Simulation summary

crystal, space group, case, method, remark, result
unsupported 6-cation-layer Hf0.5Zr0.5O2 (110) slab cleaved from the tetragonal P42/nmc phase, -, "3.6 x 3.6 x 5.2 Å reference cell for hkl, interleaved Hf and Zr planes, top and bottom surfaces each with 1 HCl adsorbed per 26 Å² cell", r2SCAN+rVV10, not checked against measurements; it may have no barrier to the lower form; only metastable, "interlayer relaxation between cation layers 1 and 2 relative to the bulk (numbered from the surface, averaged over both faces) -3.5 %; interlayer relaxation between cation layers 2 and 3 relative to the bulk (numbered from the surface, averaged over both faces) 2.5 %; interlayer relaxation between cation layers 3 and 4 relative to the bulk (numbered from the surface, averaged over both faces) -0.3 %"
reaction SiHCH3(a) → SiCH3(a) + H(a) on RhSi(011) in the MnP structure with Si termination (axes b < a < c), -, -, harmonic transition-state theory on optB88-vdW//rev-vdW-DF2, the same calculation in rev-vdW-DF2 missed its lab check on barriers, "log10 of the rate constant of the forward reaction in s⁻¹ at 200 °C 9.0; log10 of the rate constant of the forward reaction in s⁻¹ at 300 °C 9.6; log10 of the rate constant of the forward reaction in s⁻¹ at 400 °C 10.1; common logarithm of the rate constant of the back reaction in s⁻¹ per site, at 300 °C and unit coverages 9.4"
a-Al2O3 with an OH site density of 7.2 sites/nm², -, "H2 adsorbed on a full inhibitor layer of HCOOH (bound by HCOOH + OH* → CHO2* + H2O; 4.5 per nm²), in-plane cell area 1.11 nm², pressure of the gas 10 Pa", transition-state theory on ωB97M-V//r2SCAN+rVV10, r2SCAN+rVV10 missed its lab check on layers' densities and losses; one patch of a glass that a learned potential made; the slab has a lower form, "log10 of the equilibrium site occupancy (fraction of sites) by the intact molecule at 250 °C, neglecting reactions -7.6"
tetragonal AlTiN2, #141, "hydrogen at an interstitial site (H_i), another low-energy configuration, H with 1 neighboring N, 1.00 Å from the closest N site of the perfect crystal", r²SCAN, not checked against measurements, "relative energy (above r2SCAN's most stable site, which has H next to 2 Ti and 4 N and 2 Al; without zero-point energy) 0.21 eV"
glassy In2O3, -, "O atom (bonded to 3 In; to 4 In without the defect; 2.99 Å from the defect) at an O vacancy holding one H (charge +1; as H on metal; the missing O was bonded to 4 In; nearest metals In at 2.2 Å, In at 2.2 Å, In at 2.4 Å, In at 2.6 Å and In at 3.6 Å)", HSE06 on r2SCAN geometries, such values missed their lab check; a learned potential made the glass; includes a lasting rearrangement of the glass, ¹⁷O C_Q 5.79 MHz
tetragonal (P42/nmc) ZrO2 with Sr on 6.25% of the cation sites and compensating vacancies on 3.12% of the O sites, -, "clamped to the polar phase's (001) plane at -2% biaxial strain, in its own lowest orientation, one quasi-random Zr30Sr2O62 cell", r²SCAN, the same calculation in r2SCAN+rVV10 missed its lab check, "direction-averaged clamped-strain static permittivity 47.9; clamped out-of-plane static dielectric constant with the c axis lying in the film plane 71.7; smallest principal component of the clamped static dielectric tensor 23.0; second-largest principal static permittivity at constant strain 38.8; largest principal low-frequency dielectric constant, clamped (fixed strain) 81.9"
gas-phase dissociation InMeF → InF + CH3, -, -, ωB97M-V//ωB97X-D3(BJ), not checked against measurements, D_0 0.51 eV
"In-Ga-Zn oxide (amorphous, 3:2:1 metal atomic ratio)", -, "Zn atom (neighbours O at 1.90, 2.05 and 2.07 Å; H at 1.74 Å; nearest metal Zn at 2.83 Å; 1.74 Å from the defect) at an O vacancy holding one H (charge 0; as H on metal; the missing O was bonded to 1 In, 1 Ga and 1 Zn; nearest metals Ga at 1.9 Å, In at 2.0 Å, Zn at 2.3 Å, In at 2.8 Å and Ga at 3.0 Å)", HSE06 on r2SCAN geometries, a learned potential made the glass; it may ionize in a larger cell; this form is never the stable one in HSE06, N_s↑ − N_s↓ in the atom's PAW sphere 0.008 electrons; on-site p spin magnetisation within the PAW radius 0.008 electrons; d contribution to the atomic spin moment inside the PAW sphere 0.002 electrons
clean Pd(110), -, "recoil ejection of Pd from the surface, kick along the outward normal to the Pd atom, which has 7 Pd-Pd bonds to the surface and is outermost, 0.86 nm² cell at 0 K", r2SCAN molecular dynamics, this method missed its lab check on differences between elements' cohesive energies; r2SCAN probably overstates the slab's magnetism, minimum recoil kinetic energy needed to escape the surface 4.89 eV; ratio of the recoil energy threshold to the removal energy with atoms held fixed 1.07
NH2-functionalized (101) face of α-cristobalite SiO2 (4.9 groups/nm²), -, "band of the rock of NH2 bonded to Si (mixed with the motion of the slab's own bonds; 3 modes per cell) at the reacting site before the step N-H* + Hf(NEtMe)4 → N-Hf(NEtMe)3* + HNEtMe, cell area 1.6 nm²", r2SCAN+rVV10, such values missed their lab check in r2SCAN+rVV10; one of several forms of this termination, intensity-weighted band center in the harmonic approximation 917 cm-1; harmonic wavenumber after deuteration (H → D) 764 cm-1
neutral Al atom interacting with a neutral Sb atom in vacuum, -, in the lowest electronic state located, scalar-relativistic r2SCAN, -, energy of the highest occupied orbital at an internuclear distance of 1.2 Å -6.98 eV; energy of the highest occupied orbital at an internuclear distance of 1.3 Å -6.78 eV; energy of the highest occupied orbital at an internuclear distance of 1.4 Å -6.56 eV; energy of the highest occupied orbital at an internuclear distance of 1.5 Å -6.33 eV; energy of the highest occupied orbital at an internuclear distance of 1.6 Å -6.11 eV; energy of the highest occupied orbital at an internuclear distance of 1.8 Å -5.70 eV
"tetragonal (P42/nmc) HfO2 with Y on 12.5% of the cation sites and compensating vacancies on 3.12% of the O sites, with the dopants filling adjacent cation planes in turn, normal to the polar phase's a axis", -, Hf28Y4O62 cell at its equilibrium lattice parameters, r²SCAN, "the tetragonal cell is distorted, and is tetragonal only on average", "short lattice constant of the pseudocubic cell 5.094 angstrom; intermediate edge length of the pseudocubic cell 5.125 angstrom; max(a_pc, b_pc, c_pc) 5.170 angstrom"
clean Ru(0001), -, "ordered monolayer of the sulfonic acid C8H18O3S (R-SO3H → RSO3* + ½ H2, R = octyl), coverage 3.97 molecules nm⁻², 1 per surface cell", optB88-vdW on rev-vdW-DF2 geometries, this kind of calculation missed its lab check; such changes were mostly too negative; noisy by about 0.05 eV, work function shift relative to the uncoated surface -2.85 eV
diamond cubic Si, Fd-3m, "vacancy of Si next to a vacancy of Si, charge +1, spin 1/2, about C2h symmetry, nucleus: Si with 4 Si at 2.34 to 2.38 Å, 3.86 Å from the atom with the most spin, mean of 4 alike", DD-PBE0 on HSE06 geometries, the ground state is unsure; not the lowest state that a search found, N↑ − N↓ in the atom's Voronoi cell 0.016 electrons
"In-Ga-Zn oxide (amorphous, 1:1:2 metal atomic ratio)", -, "O atom (neighbours Zn at 1.92 Å (which has 4 O), In at 2.13 Å (5 O), Ga at 2.16 Å (4 O), In at 2.21 Å (6 O); 2.45 Å from the defect) at an O vacancy (charge 0; the missing O was bonded to 2 Ga and 1 Zn; nearest metals Ga at 1.6 Å, Ga at 1.6 Å, Zn at 2.4 Å, Zn at 3.2 Å and Zn at 3.6 Å)", LAK with a full core hole on r2SCAN geometries, such values missed their lab check; a learned potential made the glass, O K-edge absorption onset shift relative to the same atom without the defect 0.12 eV; defect-induced shift of the same atom's O K-edge absorption centroid -0.22 eV
"BF3 adsorbed on fluorinated rutile TiO2(110), with 5.2 terminal F and 5.2 bridging F per nm²", -, "coverage 0.87 per nm², intact", r2SCAN+rVV10, "not checked against measurements; depends on the slab's thickness; the surface is metastable, as it has a lower form", "adsorption energy, negative when adsorption is favourable -0.34 eV"
Ga-Zn-O in the amorphous phase (Ga:Zn at. ratio 1:5), -, "Zn atom (bonded to 4 O at 1.92 to 2.06 Å), pristine structure from quench run 1", r²SCAN, such values missed their lab check; a learned potential made the glass, zinc-67 quadrupolar coupling C_Q 23.5 MHz; quadrupolar asymmetry parameter η_Q 0.55
cubic AlNi3, #221, "interstitial oxygen (O_i) diffusion, P_O2 = 1 bar, hypothetical dilute solution with compound formation suppressed", PBEsol + harmonic transition-state theory on rescaled r2SCAN geometries and vibrations, "not checked against measurements; run without spin, though r2SCAN would give the crystal moments; beyond the dilute limit, so only a formal value", log₁₀ of the permeability Φ (atoms m⁻¹ s⁻¹) at 100 °C 10.8; log₁₀ of the permeability Φ (atoms m⁻¹ s⁻¹) at 400 °C 13.9
"In-Ga-Zn oxide (amorphous, 3:1:2 metal atomic ratio)", -, "interstitial H (charge 0; as H on metal; nearest metals Zn at 1.9 Å, In at 2.1 Å, In at 2.4 Å, Zn at 2.8 Å and In at 3.3 Å)", HSE06 on r2SCAN geometries, not checked against measurements; a learned potential made the glass; the structure isn't a minimum in HSE06; this form is never the stable one in HSE06, "rms width of the whole ESR spectrum from In, Ga and H hyperfine coupling 38.0 mT; rms EPR linewidth ΔB_rms (whole pattern, In, Ga and H hyperfine structure, top-contributing nucleus left out) 19.7 mT; spin delocalization (participation ratio, fraction of the ~170-atom cell) 0.036"
substitutional N_O in a TiN(111)/o-Hf0.5Zr0.5O2/TiN(111) stack, -, "distance to the outermost electrode plane 1.4 Å, interface 2, neighbours: 2 Hf, 3 Ti, sheet density 6.3×10¹³ cm⁻²", HSE06, one site in one model; the oxide holds a little charge at the Fermi level; run without spin; only its sign was checked against measurements, electron Schottky barrier shift (positive if the effective work function rises) 0.05 eV
MnP-type NiSi(010) / 4 atomic planes of bcc Ta(110) / MnP-type NiSi(010) junction, -, "stack listed bottom to top, 3:11:3 surface unit cells, maximum strain 1.1%, twist between close-packed rows of successive crystals 7° then 7°", r²SCAN, this method missed its lab check; an idealized interface; a lower structure may exist, interfacial work of adhesion between Ta and the overlying NiSi 4.23 J/m^2
3C-SiC, #216, "selenium at the carbon position (Se_C), +2 charge state, 1 × 10²⁰ defects per cm³, excluding phonon scattering by free carriers", PBEsol (partly with r2SCAN force constants) + T-matrix and Boltzmann transport, the same calculation in r2SCAN missed its lab check on dopants that give free carriers, mean phonon-defect scattering rate at 2 THz (mass perturbation only) 0.51 ns⁻¹; mean phonon-defect scattering rate at 3 THz (mass perturbation only) 3.6 ns⁻¹; mean phonon-defect scattering rate at 4 THz (mass perturbation only) 20 ns⁻¹; mean phonon-defect scattering rate at 6 THz (mass perturbation only) 260 ns⁻¹; mean phonon-defect scattering rate at 8 THz (mass perturbation only) 89 ns⁻¹; mean phonon-defect scattering rate at 12 THz (mass perturbation only) 70 ns⁻¹
the gas-phase dissociative ionization e⁻ + ZrHF3 → ZrF3 + H⁺ + 2 e⁻, -, -, CCSD(T)//ωB97X-D3(BJ), not checked against measurements, thermodynamic energy threshold E_thr at 0 K 16.75 eV
gaseous Nb(NtBu), -, name: (tert-butylimido)niobium, binary-encounter-Bethe (BEB) theory on Hartree-Fock orbitals with an ωB97M-V threshold, not checked against measurements; Hartree-Fock's electronic state may differ from DFT's, "σ_ion (total, electron impact, 50 eV) 18.5 Å²; σ_ion (total, electron impact, 70 eV) 19.1 Å²; σ_ion (total, electron impact, 100 eV) 18.3 Å²; σ_ion (total, electron impact, 200 eV) 14.3 Å²; σ_ion (total, electron impact, 500 eV) 8.31 Å²; σ_ion (total, electron impact, 1000 eV) 5.02 Å²"